Calculated properties

Calculations on the (10-10) surface plane of intermetallic HfPd3Al2 in P-3m1 (11.5 Å film) with HSE06 hybrid DFT (remark: doubtful: it includes the strain energy of another functional's geometry) yield a surface energy of 1.73 J/m².
Calculations on the (11-20) surface of CsCrVCl6 in P312 (6.2 Å film) with PET-OMat-S (machine-learned potential) yield a surface energy of 0.17 J/m².
With SevenNet-0 (machine-learned potential), we obtain for the (100) surface plane of NaBGeO4 in I-4 (9.6 Å film) a surface energy of 1.26 J/m².
With DFT-LDA, we obtain for the (100) surface plane of perovskite LuGaO3 (11.0 Å film) (remark: doubtful: it includes the strain energy of another functional's geometry) a surface energy of 1.69 J/m².